1. InAs (space group F-43m) doped with 2.8×10²⁰ cm⁻³ Zn occupying 1.56% of the In sublattice, periodic impurity array (q = 0), undoped r2SCAN+rVV10 latt. params., w/o SOC: TASK on r2SCAN geometries (remark: the same calculation in HSE06 missed its lab check) increase in the optical gap ΔEg,opt 0.239 eV, hole optical mass 0.458 m_0, bare plasma frequency ωp 0.915 eV
2. diamond-structure Ge (Fd-3m) in which As replaces 1.56% of the atoms (N_As = 6.8×10²⁰ cm⁻³), neutral dopants on a regular lattice, r2SCAN cell of the dopant-free crystal, SOC off, L valley used for the CBM: LAK on r2SCAN geometries (remark: the same calculation in HSE06 missed its lab check) optical band gap widening of the undoped host with the same number of electrons in the rigid-band model 0.370 eV, rigid-band conductivity effective mass of the pure host at the same free-electron density 0.180 m_0, bare plasma energy for the same number of electrons in the rigid bands of the undoped host 2.29 eV
3. Ge (Fd-3m) with P on 0.463% of the Ge sites (2.0×10²⁰ cm⁻³), periodic array of neutral dopants, at the undoped r2SCAN lattice, no spin-orbit coupling, conduction band edge taken at L: TASK on r2SCAN geometries (remark: the same calculation in HSE06 missed its lab check; the sampled k-points may miss some valleys) absorption-edge blueshift for the pristine host with as many added electrons and a uniform compensating background 0.296 eV, electron effective mass from the plasma frequency (undoped host in jellium, same n) 0.140 m_0, unscreened plasma frequency of the undoped host with the same number of electrons in a jellium background 1.41 eV
4. InAs (space group F-43m) doped with 5.6×10²⁰ cm⁻³ Si occupying 3.12% of the As sublattice, periodic impurity array (q = 0), undoped r2SCAN+rVV10 latt. params., w/o SOC: TASK on r2SCAN geometries (remark: the same calculation in HSE06 missed its lab check) increase in the optical gap ΔEg,opt 0.361 eV, hole optical mass 0.457 m_0, bare plasma frequency ωp 1.29 eV
5. ZnO (space group P63mc) with 1.39% In occupancy of the Zn sites (5.9×10²⁰ In atoms per cm³), regularly spaced neutral dopants, constrained to the pristine r2SCAN cell, no SO coupling: LAK on r2SCAN geometries (remark: the same calculation in HSE06 missed its lab check) optical band gap widening of the undoped host with the same number of electrons in the rigid-band model 0.923 eV, rigid-band conductivity effective mass of the pure host at the same free-electron density 0.398 m_0, bare plasma energy for the same number of electrons in the rigid bands of the undoped host 1.43 eV
6. ZnO:Ti (P63mc, [Ti] = 1.2×10²¹ cm⁻³, 2.78% of Zn sites), regularly spaced neutral dopants, constrained to the pristine r2SCAN cell, no SO coupling: LAK on r2SCAN geometries (remark: the same calculation in HSE06 missed its lab check) optical band gap widening of the undoped host with the same number of electrons in the rigid-band model 1.856 eV, rigid-band conductivity effective mass of the pure host at the same free-electron density 0.561 m_0, bare plasma energy for the same number of electrons in the rigid bands of the undoped host 2.40 eV
7. Ge (Fd-3m) with B on 1.56% of the Ge sites (6.8×10²⁰ cm⁻³), periodic array of neutral dopants, at the undoped r2SCAN lattice, no spin-orbit coupling, conduction band edge taken at L: DFT-r2SCAN (remark: the same calculation in HSE06 missed its lab check) increase in the optical gap ΔEg,opt 0.604 eV, hole optical mass 0.291 m_0, bare plasma frequency ωp 1.80 eV
8. Ti-substituted β-Ga2O3 (C2/m, Ti on Ga sites, Ti/(Ti+Ga) = 8.33 at.%, 3.2×10²¹ cm⁻³), neutral dopants periodically arranged on sites with 6-fold oxygen coordination, undoped lattice constants from r2SCAN, SOC omitted: DFT-r2SCAN (remark: the same calculation in HSE06 missed its lab check; dopant states pin the Fermi level, so the carrier count is an estimate) optical band gap widening of the undoped host with the same number of electrons in the rigid-band model 0.277 eV, rigid-band conductivity effective mass of the pure host at the same free-electron density 0.298 m_0, bare plasma energy for the same number of electrons in the rigid bands of the undoped host 0.663 eV
9. ZnO (P63mc) with Ge on 2.08% of the Zn sites (8.8×10²⁰ cm⁻³), periodic array of neutral dopants, at the undoped r2SCAN lattice, no spin-orbit coupling: HSE06 on r2SCAN geometries (remark: this method missed its lab check) optical band gap widening of the undoped host with the same number of electrons in the rigid-band model 1.632 eV, rigid-band conductivity effective mass of the pure host at the same free-electron density 0.494 m_0, bare plasma energy for the same number of electrons in the rigid bands of the undoped host 2.22 eV
10. diamond-structure Ge (Fd-3m) in which As replaces 1.85% of the atoms (N_As = 8.1×10²⁰ cm⁻³), neutral dopants on a regular lattice, r2SCAN cell of the dopant-free crystal, SOC off, L valley used for the CBM: HSE06 on r2SCAN geometries (remark: this method missed its lab check; the sampled k-points may miss some valleys) absorption-edge blueshift for the pristine host with as many added electrons and a uniform compensating background 0.474 eV, electron effective mass from the plasma frequency (undoped host in jellium, same n) 0.175 m_0, unscreened plasma frequency of the undoped host with the same number of electrons in a jellium background 2.53 eV
11. InP (space group F-43m) doped with 7.3×10²⁰ cm⁻³ Si occupying 3.7% of the P sublattice, periodic impurity array (q = 0), undoped r2SCAN+rVV10 latt. params., w/o SOC: LAK on r2SCAN geometries (remark: the same calculation in HSE06 missed its lab check) optical band gap widening of the undoped host with the same number of holes in the rigid-band model 0.347 eV, optical effective mass of the undoped host at the same hole concentration in the rigid-band approximation 0.555 m_0, unscreened plasma frequency ħω_p (rigid-band model of the undoped host, same hole density) 1.34 eV
12. InP (space group F-43m) doped with 6.1×10²⁰ cm⁻³ Te occupying 3.12% of the P sublattice, periodic impurity array (q = 0), undoped r2SCAN+rVV10 latt. params., w/o SOC: TASK on r2SCAN geometries (remark: the same calculation in HSE06 missed its lab check) optical band gap widening of the undoped host with the same number of electrons in the rigid-band model 0.810 eV, rigid-band conductivity effective mass of the pure host at the same free-electron density 0.282 m_0, bare plasma energy for the same number of electrons in the rigid bands of the undoped host 1.73 eV
13. InP (space group F-43m) doped with 3.1×10²⁰ cm⁻³ Te occupying 1.56% of the P sublattice, periodic impurity array (q = 0), undoped r2SCAN+rVV10 latt. params., w/o SOC: DFT-r2SCAN (remark: the same calculation in HSE06 missed its lab check; the sampled k-points may miss some valleys) absorption-edge blueshift for the pristine host with as many added electrons and a uniform compensating background 0.887 eV, electron effective mass from the plasma frequency (undoped host in jellium, same n) 0.258 m_0, unscreened plasma frequency of the undoped host with the same number of electrons in a jellium background 1.28 eV
14. InP (F-43m) with Be on 3.7% of the In sites (7.3×10²⁰ cm⁻³), periodic array of neutral dopants, at the undoped r2SCAN+rVV10 lattice, no spin-orbit coupling: DFT-r2SCAN (remark: the same calculation in HSE06 missed its lab check) optical band gap widening of the undoped host with the same number of holes in the rigid-band model 0.359 eV, optical effective mass of the undoped host at the same hole concentration in the rigid-band approximation 0.517 m_0, unscreened plasma frequency ħω_p (rigid-band model of the undoped host, same hole density) 1.39 eV
15. InAs (space group F-43m) doped with 2.8×10²⁰ cm⁻³ Si occupying 1.56% of the As sublattice, periodic impurity array (q = 0), undoped r2SCAN+rVV10 latt. params., w/o SOC: TASK on r2SCAN geometries (remark: the same calculation in HSE06 missed its lab check) increase in the optical gap ΔEg,opt 0.228 eV, hole optical mass 0.467 m_0, bare plasma frequency ωp 0.906 eV
16. R3m-phase InGaZnO4 doped on the O site at H/(H + O) = 6.25 at.% (3.1×10²¹ H atoms/cm³), crystal with Ga and Zn in separate layers, periodic array of neutral dopants, site beside 1 Ga and 3 Zn, at the undoped r2SCAN lattice, no spin-orbit coupling: HSE06 on r2SCAN geometries (remark: this method missed its lab check) optical band gap widening of the undoped host with the same number of electrons in the rigid-band model 2.012 eV, rigid-band conductivity effective mass of the pure host at the same free-electron density 0.637 m_0, bare plasma energy for the same number of electrons in the rigid bands of the undoped host 2.58 eV
17. ZnO (space group P63mc) with 2.08% Sb occupancy of the Zn sites (8.8×10²⁰ Sb atoms per cm³), ordered neutral dopants, r2SCAN lattice parameters of the pristine host, site symmetry 3m, spin-orbit coupling neglected: LAK on r2SCAN geometries (remark: the same calculation in HSE06 missed its lab check; another form is close in energy, and other methods may prefer it) optical band gap widening of the undoped host with the same number of electrons in the rigid-band model 1.140 eV, rigid-band conductivity effective mass of the pure host at the same free-electron density 0.438 m_0, bare plasma energy for the same number of electrons in the rigid bands of the undoped host 1.67 eV
18. GaN (P63mc) with Mg on 1.39% of the Ga sites (6.1×10²⁰ cm⁻³), periodic array of neutral dopants, at the undoped r2SCAN lattice, no spin-orbit coupling: TASK on r2SCAN geometries (remark: the same calculation in HSE06 missed its lab check) increase in the optical gap ΔEg,opt 0.168 eV, hole optical mass 1.54 m_0, bare plasma frequency ωp 0.739 eV
19. GaAs (space group F-43m) doped with 3.4×10²⁰ cm⁻³ Si occupying 1.56% of the Ga sublattice, regularly spaced neutral dopants, constrained to the pristine r2SCAN cell, no SO coupling: LAK on r2SCAN geometries (remark: the same calculation in HSE06 missed its lab check) optical band gap widening of the undoped host with the same number of electrons in the rigid-band model 0.524 eV, rigid-band conductivity effective mass of the pure host at the same free-electron density 0.191 m_0, bare plasma energy for the same number of electrons in the rigid bands of the undoped host 1.58 eV
20. R3m-phase InGaZnO4 doped on the Zn site at Al/(Al + Zn) = 25 at.% (3.1×10²¹ Al atoms/cm³), crystal with separate Ga and Zn layers, neutral dopants in a periodic supercell, undoped r2SCAN lattice parameters, without SOC: DFT-r2SCAN (remark: the same calculation in HSE06 missed its lab check) optical band gap widening of the undoped host with the same number of electrons in the rigid-band model 1.984 eV, rigid-band conductivity effective mass of the pure host at the same free-electron density 0.659 m_0, bare plasma energy for the same number of electrons in the rigid bands of the undoped host 2.53 eV
21. heavily carbon-doped InAs (F-43m, 1.1×10²¹ dopant atoms/cm³ on 6.25% of the arsenic sites), periodic impurity array (q = 0), undoped r2SCAN+rVV10 latt. params., w/o SOC: LAK on r2SCAN geometries (remark: the same calculation in HSE06 missed its lab check) increase in the optical gap ΔEg,opt 0.329 eV, hole optical mass 0.541 m_0, bare plasma frequency ωp 1.68 eV
22. InGaZnO4:Nb (R3m) at a doping concentration of 7.7×10²⁰ cm⁻³ (6.25% of Ga replaced), ordered uncharged dopants of point symmetry m, crystal with separate gallium and zinc layers, r2SCAN-optimized lattice of the undoped material, spin-orbit effects ignored: TASK on r2SCAN geometries (remark: the same calculation in HSE06 missed its lab check; another form is close in energy, and other methods may prefer it) optical band gap widening of the undoped host with the same number of electrons in the rigid-band model 0.922 eV, rigid-band conductivity effective mass of the pure host at the same free-electron density 0.402 m_0, bare plasma energy for the same number of electrons in the rigid bands of the undoped host 1.62 eV
23. ZnO (space group P63mc) with 2.08% H occupancy of the O sites (8.8×10²⁰ H atoms per cm³), ordered neutral dopants, r2SCAN lattice parameters of the pristine host, site symmetry 3m, spin-orbit coupling neglected: HSE06 on r2SCAN geometries (remark: this method missed its lab check; another form is close in energy, and other methods may prefer it) optical band gap widening of the undoped host with the same number of electrons in the rigid-band model 1.134 eV, rigid-band conductivity effective mass of the pure host at the same free-electron density 0.419 m_0, bare plasma energy for the same number of electrons in the rigid bands of the undoped host 1.70 eV
24. heavily silicon-doped InP (F-43m, 1.2×10²¹ dopant atoms/cm³ on 6.25% of the indium sites), periodic impurity array (q = 0), undoped r2SCAN+rVV10 latt. params., w/o SOC: HSE06 on r2SCAN geometries (remark: this method missed its lab check; the sampled k-points may miss some valleys) absorption-edge blueshift for the pristine host with as many added electrons and a uniform compensating background 1.182 eV, electron effective mass from the plasma frequency (undoped host in jellium, same n) 0.290 m_0, unscreened plasma frequency of the undoped host with the same number of electrons in a jellium background 2.41 eV